| formula | system | method | remark | result |
|---|---|---|---|---|
| Ir(cod)(Cp)* + O* → Ir(cyclo-CCH2CH2CHCHCH2CH2CH)(Cp)* + OH* step on Ir(100) | cod: 1,5-cyclooctadiene | harmonic transition-state theory on r2SCAN+rVV10//rev-vdW-DF2 | the same calculation in rev-vdW-DF2 missed its lab check on barriers; a lower path, on which other bonds change too, may exist; a much lower path may exist | log10 of the forward rate constant in s⁻¹ (200 °C, per site at unit coverages) -7.9; log10 of the forward rate constant in s⁻¹ (300 °C, per site at unit coverages) -4.3; log10 of the forward rate constant in s⁻¹ (400 °C, per site at unit coverages) -1.7 |
| reaction MoH2Cp2* → MoHCp2* + H* on Mo(110) precovered with 1.7 (Cp) per nm² | slab area 1.75 × 10⁻¹⁴ cm² per cell | harmonic transition-state theory on optB88-vdW//rev-vdW-DF2 | the same calculation in rev-vdW-DF2 missed its lab check on clean surfaces' barriers; an adsorbate's ring lies on the surface, and has nearly left its metal; may be too fast, as any rise to the separated fragments isn't counted | log10 of the forward rate constant in s⁻¹ (200 °C) 11.1; log10 of the forward rate constant in s⁻¹ (300 °C) 11.4; log10 of the forward rate constant in s⁻¹ (400 °C) 11.7 |
| the reaction SiH2Cl2* → SiH2Cl* + Cl* on Si-terminated C54-TiSi2(111) precovered with 3.9 (Cp) per nm² | 1.82 nm² cell | harmonic transition-state theory on optB88-vdW//rev-vdW-DF2 | the same calculation in rev-vdW-DF2 missed its lab check on clean surfaces' barriers; the layer has a lower arrangement that the search missed; the barrier may be too high, as the path starts above the reactants' lowest state; only an estimate, as no saddle converged; further bonds break past the saddle | log10 of the forward rate constant in s⁻¹ (200 °C) -0.6; log10 of the forward rate constant in s⁻¹ (300 °C) 1.4; log10 of the forward rate constant in s⁻¹ (400 °C) 2.8; log10 of the reaction probability per collision from the gas (300 °C, if the layer doesn't block it) -10.5 |
| (CH3)3CNH2* → CH3C(CH2)(CH3)NH2* + H* on Ru(0001) with 3.1 nm⁻² of preadsorbed N,N'-dimethylacetamidinate | 1.59 nm² cell, Me-amd: N,N'-dimethylacetamidinate | harmonic transition-state theory on optB88-vdW//rev-vdW-DF2 | the same calculation in rev-vdW-DF2 missed its lab check on clean surfaces' barriers; may be too fast, as any rise to the separated fragments isn't counted | log10 of the forward rate constant in s⁻¹ (200 °C) -1.8; log10 of the forward rate constant in s⁻¹ (300 °C) 0.3; log10 of the forward rate constant in s⁻¹ (400 °C) 1.8; log10 of the reaction probability per collision from the gas (300 °C, if the layer doesn't block it) -11.5 |
| the reaction Rh(hfac)(CO)2* → Rh(hfac)(CO)* + CO* on Rh(111) precovered with 5.7 CO per nm² | 1.57 nm² cell, hfac: hexafluoroacetylacetonate | harmonic transition-state theory on r2SCAN+rVV10//rev-vdW-DF2 | the same calculation in rev-vdW-DF2 missed its lab check on clean surfaces' barriers; the slab's lower magnetic state isn't used; may be too fast, as any rise to the separated fragments isn't counted | log10 of the forward rate constant in s⁻¹ (200 °C) 9.3; log10 of the forward rate constant in s⁻¹ (300 °C) 10.0; log10 of the forward rate constant in s⁻¹ (400 °C) 10.5; log10 of the reaction probability per collision from the gas (300 °C, if the layer doesn't block it) 0.0 |
| reaction Co(iPr-amd)2* → Co(iPr-amd)* + iPr-amd* on Si-terminated CoSi2(111) precovered with 2.0 N(CH3)2 per nm² | 1.49 nm² cell, iPr-amd: N,N'-diisopropylacetamidinate | harmonic transition-state theory on RPBE//rev-vdW-DF2 | a lower path may have been missed; only an estimate, as no saddle converged; may be too fast, as any rise to the separated fragments isn't counted; may be bound too weakly, as this method favours another spin; the reactant is unbound in this method, so this means little | log10 of the forward rate constant in s⁻¹ (200 °C) -17.3; log10 of the forward rate constant in s⁻¹ (300 °C) -12.6; log10 of the forward rate constant in s⁻¹ (400 °C) -9.2 |
| dissociation of adsorbed CH3N(CH2)CH2CH2N(CH3)CH3 into adsorbed CH3N(CH3)CH2CH2NCH3 and CH2 on the Al-terminated NiAl(100) surface | - | harmonic transition-state theory on r2SCAN+rVV10//rev-vdW-DF2 | the same calculation in rev-vdW-DF2 missed its lab check on barriers; the program warned about an electronic state | log10 of the forward rate constant in s⁻¹ (200 °C) 5.0; log10 of the forward rate constant in s⁻¹ (300 °C) 6.6; log10 of the forward rate constant in s⁻¹ (400 °C) 7.7; log10 of the backward rate constant in s⁻¹ (300 °C, per site at unit coverages) -4.9 |
| reaction TiCp2* → Ti(Cp)* + (Cp)* on N/Ti-terminated TiN(100) | - | harmonic transition-state theory on RPBE//rev-vdW-DF2 | the saddle has no imaginary mode on a rigid slab; DFT didn't follow the whole path | log10 of the forward rate constant in s⁻¹ (200 °C) 8.3; log10 of the forward rate constant in s⁻¹ (300 °C) 9.3; log10 of the forward rate constant in s⁻¹ (400 °C) 10.0; log10 of the backward rate constant in s⁻¹ (300 °C, per site at unit coverages) 7.2 |
| reaction HfHCp(NH)Cl* → HfHCp(NH)* + Cl* on Hf/N-terminated HfN(100) | - | harmonic transition-state theory on RPBE//rev-vdW-DF2 | - | log10 of the forward rate constant in s⁻¹ (200 °C) 8.6; log10 of the forward rate constant in s⁻¹ (300 °C) 9.3; log10 of the forward rate constant in s⁻¹ (400 °C) 9.8; log10 of the backward rate constant in s⁻¹ (300 °C, per site at unit coverages) 7.3 |
| the reaction SiH2Cl2* → SiHCl2* + H* on Ru/Si-terminated CsCl-type RuSi(110) precovered with 3.1 PF3 per nm² | 0.97 nm² cell | harmonic transition-state theory on rev-vdW-DF2 | this method missed its lab check on clean surfaces' barriers; it may split as it lands | log10 of the forward rate constant in s⁻¹ (200 °C) 11.3; log10 of the forward rate constant in s⁻¹ (300 °C) 11.6; log10 of the forward rate constant in s⁻¹ (400 °C) 11.9 |
| MoOI4* → MoOI3* + I* on the Si-terminated Mo5Si3(110) surface | - | harmonic transition-state theory on rev-vdW-DF2 | this method missed its lab check on barriers | log10 of the forward rate constant in s⁻¹ (200 °C) 11.9; log10 of the forward rate constant in s⁻¹ (300 °C) 12.0; log10 of the forward rate constant in s⁻¹ (400 °C) 12.1; log10 of the backward rate constant in s⁻¹ (300 °C, per site at unit coverages) 0.7; log10 of the reaction probability per collision from the gas (300 °C) 0.0 |
| reaction MoO2Br2* + H* → MoO2Br* + HBr* on Mo/Si-terminated tetragonal MoSi2(110) | - | harmonic transition-state theory on optB88-vdW//rev-vdW-DF2 | the same calculation in rev-vdW-DF2 missed its lab check on barriers; the saddle is mainly another motion than the bond's breaking | log10 of the forward rate constant in s⁻¹ (200 °C, per site at unit coverages) -2.2; log10 of the forward rate constant in s⁻¹ (300 °C, per site at unit coverages) 0.7; log10 of the forward rate constant in s⁻¹ (400 °C, per site at unit coverages) 2.8; log10 of the backward rate constant in s⁻¹ (300 °C, per site at unit coverages) 11.7 |
| decomposition of adsorbed CH3CCHCCH2 to adsorbed CH2CCHCCH2 and adsorbed H on aluminum-terminated RuAl(100) with 7.4 preadsorbed aluminum atoms per square nanometer | slab area 1.07 × 10⁻¹⁴ cm² per cell | harmonic transition-state theory on r2SCAN+rVV10//rev-vdW-DF2 | the same calculation in rev-vdW-DF2 missed its lab check on clean surfaces' barriers | log10 of the forward rate constant in s⁻¹ (200 °C) 1.8; log10 of the forward rate constant in s⁻¹ (300 °C) 3.6; log10 of the forward rate constant in s⁻¹ (400 °C) 4.9; log10 of the backward rate constant in s⁻¹ (300 °C, per site at unit coverages) 0.4 |
| CO* → C* + O* step on the Si-terminated NiSi2(111) surface at an Si precoverage of 15.6 atoms per nm² | slab area 1.15 × 10⁻¹⁴ cm² per cell | harmonic transition-state theory on rev-vdW-DF2 | this method missed its lab check on clean surfaces' barriers; the barrier may be too high, as the path starts above the reactants' lowest state; the surface itself rearranges | log10 of the forward rate constant in s⁻¹ (200 °C) 1.0; log10 of the forward rate constant in s⁻¹ (300 °C) 2.5; log10 of the forward rate constant in s⁻¹ (400 °C) 3.5; log10 of the reaction probability per collision from the gas (300 °C) -10.5 |
| elementary step MoOCl4* → MoOCl3* + Cl* on the Si termination of Mo3Si(110) at 14.8 nm⁻² O precoverage | slab area 1.35 × 10⁻¹⁴ cm² per cell | harmonic transition-state theory on r2SCAN+rVV10//rev-vdW-DF2 | the same calculation in rev-vdW-DF2 missed its lab check on clean surfaces' barriers; the surface itself rearranges; an adsorbed state may be short-lived; only a state on top of the layer, and a chemisorbed one may have been missed; it may split as it lands; the layer has a lower arrangement that the search missed; the layer rearranges into a higher form than its reference, and a lower one may exist; may be too fast, as any rise to the separated fragments isn't counted | log10 of the forward rate constant in s⁻¹ (200 °C) 12.1; log10 of the forward rate constant in s⁻¹ (300 °C) 12.1; log10 of the forward rate constant in s⁻¹ (400 °C) 12.1 |
| CHCHN* → HCN* + CH* on the Ni/Si-terminated NiSi(010) surface (b < a < c) | - | harmonic transition-state theory on r2SCAN+rVV10//rev-vdW-DF2 | the same calculation in rev-vdW-DF2 missed its lab check on barriers; the barrier may be too low, as DFT didn't follow the whole path | log10 of the forward rate constant in s⁻¹ (200 °C) -0.4; log10 of the forward rate constant in s⁻¹ (300 °C) 2.0; log10 of the forward rate constant in s⁻¹ (400 °C) 3.7; log10 of the backward rate constant in s⁻¹ (300 °C, per site at unit coverages) 1.8 |
| the reaction SiH3N(CH3)2* → N(CH3)2* + SiH3* on Si-terminated MnP-type RhSi(011) (axes b < a < c) precovered with 10.1 F per nm² | 1.58 nm² cell | harmonic transition-state theory on rev-vdW-DF2 | this method missed its lab check on clean surfaces' barriers; the surface itself rearranges; the layer rearranges into a lower form than its reference; it may split as it lands; the layer has a lower arrangement that the search missed; the barrier may be far too high, as the path may not begin at the reactant's lowest pose; counts from the reactant's rearranged layer; the top may be too high, as its layer is in a higher form than the reactant's; may include a further rebuilding of the surface; only an estimate, as no saddle converged; may be too fast, as any rise to the separated fragments isn't counted; further bonds break past the saddle | log10 of the forward rate constant in s⁻¹ (200 °C) 8.5; log10 of the forward rate constant in s⁻¹ (300 °C) 9.0; log10 of the forward rate constant in s⁻¹ (400 °C) 9.4 |
| the reaction cyclo[C(CO)CHCHCHCH]* → cyclo[C(CO)CCHCHCH]* + H* on Pt(111) | - | harmonic transition-state theory on r2SCAN+rVV10//rev-vdW-DF2 | the same calculation in rev-vdW-DF2 missed its lab check on barriers | log10 of the forward rate constant in s⁻¹ (200 °C) 0.8; log10 of the forward rate constant in s⁻¹ (300 °C) 3.1; log10 of the forward rate constant in s⁻¹ (400 °C) 4.8; log10 of the backward rate constant in s⁻¹ (300 °C, per site at unit coverages) 6.2; log10 of the reaction probability per collision from the gas (300 °C) 0.0 |
| the reaction AlCl3I* → AlCl3* + I* on Al/Cu-terminated θ-CuAl2(101) | - | harmonic transition-state theory on optB88-vdW//rev-vdW-DF2 | the same calculation in rev-vdW-DF2 missed its lab check on barriers | log10 of the forward rate constant in s⁻¹ (200 °C) 12.2; log10 of the forward rate constant in s⁻¹ (300 °C) 12.2; log10 of the forward rate constant in s⁻¹ (400 °C) 12.3; log10 of the backward rate constant in s⁻¹ (300 °C, per site at unit coverages) 6.3 |
| reaction Al(Me-amd)(CH3)2* → Al(CH3)2* + Me-amd* on Al/Cu-terminated η2-CuAl(001) (axes b < c < a) | Me-amd: N,N'-dimethylacetamidinate | harmonic transition-state theory on RPBE//rev-vdW-DF2 | no saddle was found on the path | log10 of the forward rate constant in s⁻¹ (200 °C) 13.0; log10 of the forward rate constant in s⁻¹ (300 °C) 13.1; log10 of the forward rate constant in s⁻¹ (400 °C) 13.1; log10 of the backward rate constant in s⁻¹ (300 °C, per site at unit coverages) 7.9; log10 of the reaction probability per collision from the gas (300 °C) -7.8 |
| the reaction AlH2(N(CH3)2)* → AlH2* + N(CH3)2* on Al-terminated Ni2Al3(10-11) | - | harmonic transition-state theory on optB88-vdW//rev-vdW-DF2 | the same calculation in rev-vdW-DF2 missed its lab check on barriers; only an estimate, as no saddle converged | log10 of the forward rate constant in s⁻¹ (200 °C) 5.2; log10 of the forward rate constant in s⁻¹ (300 °C) 6.6; log10 of the forward rate constant in s⁻¹ (400 °C) 7.5; log10 of the backward rate constant in s⁻¹ (300 °C, per site at unit coverages) 7.7; log10 of the reaction probability per collision from the gas (300 °C) 0.0 |
| SiFI* → SiF* + I* on Si-terminated ZrSi2(021) (c < a < b) | - | harmonic transition-state theory on optB88-vdW//rev-vdW-DF2 | the same calculation in rev-vdW-DF2 missed its lab check on barriers | log10 of the forward rate constant in s⁻¹ (200 °C) 10.0; log10 of the forward rate constant in s⁻¹ (300 °C) 10.5; log10 of the forward rate constant in s⁻¹ (400 °C) 10.8; log10 of the backward rate constant in s⁻¹ (300 °C, per site at unit coverages) 3.0 |
| the reaction SiH3N(CH3)2* → N(CH3)2* + SiH3* on Co/Si-terminated CoSi(100) precovered with 13.7 Si per nm² | 1.17 nm² cell | harmonic transition-state theory on RPBE//rev-vdW-DF2 | may be too fast, as any rise to the separated fragments isn't counted | log10 of the forward rate constant in s⁻¹ (200 °C) 7.7; log10 of the forward rate constant in s⁻¹ (300 °C) 8.5; log10 of the forward rate constant in s⁻¹ (400 °C) 9.1; log10 of the reaction probability per collision from the gas (300 °C) -9.8 |